Calculations on yttrium substituted on the zirconium site at the 180° domain wall on (100) in ferroelectric Pca2_1 ZrO₂ (same tetragonal distortion in both domains, no polar-layer offset, q = -1, defect at nonpolar parent coordinates (0, 0, 0), 51 Å² of DW per defect) with r2SCAN on r2SCAN+rVV10 geometries (remark: not checked against measurements; uncorrected for its images' field, which can attract the wall) yield an unsigned energy difference of the defect between the two domains of 0.005 eV.

Calculations on the gas-phase dissociation TiCpMe → TiMe + Cp with ωB97M-V//ωB97X-D3(BJ) (remark: not checked against measurements) yield a D_0 of 4.33 eV.